At the RPBE//r2SCAN+rVV10 level, the reaction Ga(tfac)2* + F* → Ga vacancy + GaF(tfac)2(g) (tfac = trifluoroacetylacetonate) at a top Ga atom (originally bonded to 5 F) on 5-coordinated surface site of GaF3 (01-12) (2.01 nm² supercell) (remark: not checked against measurements; a state may be metastable) shows a desorption energy of the etch product of -0.29 eV.

At the r2SCAN+rVV10 level, the reaction Hf(CH3)3* + F* → Hf vacancy + HfF(CH3)3(g) at a top Hf atom (originally bonded to 6 F) on HfF4(-111) (1.78 nm² cell) (remark: not checked against measurements) shows a desorption energy of the etch product of 2.20 eV.

At the HSE06-D3(BJ)//r2SCAN+rVV10 level, the reaction ZrI4* → Zr vacancy + ZrI4(g) at a top Zr atom (originally bonded to 6 F) on ZrF4 (β polymorph), (-111) surface (1.80 nm² supercell) (remark: not checked against measurements) shows a desorption energy of the etch product of 1.09 eV.

At the rev-vdW-DF2//r2SCAN+rVV10 level, the reaction Zr(CF3COO)2* + 2 F* → Zr vacancy + ZrF2(CF3COO)2(g) at a top Zr atom (originally bonded to 6 F; already out on the surface, 6.4 Å from its lattice site) on fluorinated m-ZrO2(-111) with 18.0 F/nm² (with surface reconstruction, 1.33 nm² surface cell) (remark: not checked against measurements; the surface has many rebuilt forms, and lower ones may exist; the surface is metastable, as it has a lower form) shows a desorption energy of the etch product of 2.95 eV.

At the HSE06-D3(BJ)//r2SCAN+rVV10 level, the reaction MnI* + Cl* → Mn vacancy + MnClI(g) at a top Mn atom (originally bonded to 5 Cl) on MnCl2(10-14) (1.58 nm² cell) (remark: not checked against measurements) shows a desorption energy of the etch product of 3.06 eV.

According to rev-vdW-DF2//r2SCAN+rVV10, the reaction Al(py)2* + 3 F* → Al vacancy + AlF3(py)2(g) (py = pyridine) at a top Al atom (originally bonded to 5 F) on α-AlF3(11-20) (1.39 nm² cell) (remark: not checked against measurements; a state may be metastable) has a desorption energy of the etch product of 4.13 eV.

According to RPBE//r2SCAN+rVV10, the reaction Ni(OCH3)2* → Ni(OCH3)2(g) at the added Ni atom (originally bonded to 4 Cl) on NiCl2(10-14) with a single NiCl2 unit added (1.44 nm² supercell) (remark: not checked against measurements) has a desorption energy of the etch product of 0.49 eV.

At the RPBE//r2SCAN+rVV10 level, the reaction Ti(CF3COO)4* + 4 H* (on O) → Ti vacancy holding 4 H + Ti(CF3COO)4(g) at a top Ti atom (originally bonded to 5 O) on pristine anatase TiO2(101) (1.55 nm² supercell) (remark: not checked against measurements; a state may be metastable; the last uptake includes an O atom's return to its site) shows a desorption energy of the etch product of 1.10 eV.

At the rev-vdW-DF2//r2SCAN+rVV10 level, the reaction Al(Me2amd)3* → Al vacancy + Al(Me2amd)3(g) (Me2amd = N,N'-dimethylacetamidinate) at a top Al atom (originally bonded to 3 F and 3 O) on fluorinated α-Al2O3(0001), θ(F) = 10.2 nm⁻² (with surface reconstruction, 1.37 nm² surface cell) (remark: not checked against measurements; a state may be metastable; the surface has many rebuilt forms, and lower ones may exist) shows a desorption energy of the etch product of 5.08 eV.

According to ωB97M-V//r2SCAN+rVV10, the reaction In(OiPr)3* → In vacancy + In(OiPr)3(g) at a top In atom (originally bonded to 3 O and 3 F) on fluorinated (111) surface of cubic bixbyite In2O3, 3.4 F atoms/nm² (1.78 nm² supercell) (remark: not checked against measurements; a state may be metastable) has a desorption energy of the etch product of 7.73 eV.